DFT results

HSE06 gives a C_Al center in B3 AlAs (remark: this method missed its lab check) a most positive thermodynamically stable charge state of 1 e and a lowest stable charge state q of -1 e.

r2SCAN with HSE06 band edges gives an In_Ce center in ceria (CeO2) (Fm-3m, no. 225) (remark: a further charge may be stable; this method missed its lab check) a most positive thermodynamically stable charge state of 2 e and a lowest stable charge state q of -1 e.

HSE06 predicts that Si on Al's site in CuAu-ordered GaAlAs2 (P-4m2) (an ordered alloy) (remark: this method missed its lab check) has a most positive thermodynamically stable charge state of 1 e and a lowest stable charge state q of 0.00 e.

DD-RSH-CAM gives interstitial Cr in zinc-blende GaAs (F-43m) (remark: a lower state may be missing; a charge may not be stable; a further charge may be stable; this method missed its lab check) a most positive thermodynamically stable charge state of 2 e.

r2SCAN+rVV10 with HSE06 band edges gives a Ti_i center in 2H-MoS2 (P63/mmc, no. 194) (remark: a lower state may be missing; a charge may not be stable) a most positive thermodynamically stable charge state of 3 e.

HSE06 gives Sb on Ta's site in B-Ta2O5 (C2/c) (remark: a charge may not be stable; the carriers may be the host's own) a most positive thermodynamically stable charge state of 2 e.

DD-RSH-CAM predicts that interstitial As in zinc-blende CdS (F-43m) (remark: a lower state may be missing; the guest may have taken a host atom's site; a further charge may be stable; this method missed its lab check) has a most positive thermodynamically stable charge state of 3 e and a lowest stable charge state q of -1 e.

r2SCAN with HSE06 band edges gives a P_Y center in rhombohedral YOF (R-3m, no. 166) (remark: a further charge may be stable) a most positive thermodynamically stable charge state of 2 e and a lowest stable charge state q of 0.00 e.

HSE06 gives a F_O center in zincite (ZnO) (remark: a further charge may be stable; this method missed its lab check) a most positive thermodynamically stable charge state of 1 e and a lowest stable charge state q of 0.00 e.

HSE06 gives a B_Zr center in ZrO2 (Pca21, no. 29) (remark: the carriers may be the host's own; a charge may not be stable; not checked against measurements) a most positive thermodynamically stable charge state of 3 e.

HSE06 gives a Si_i center in cubic diamond (C) (remark: a lower state may be missing; this method missed its lab check) a most positive thermodynamically stable charge state of 1 e.

dielectric-dependent range-separated hybrid r2SCAN predicts that (Mn_MoV_Te) pair in suspended monolayer 2H-MoTe2 has a maximum stable defect charge q_max of 1 e and a minimum stable defect charge q_min of -1 e.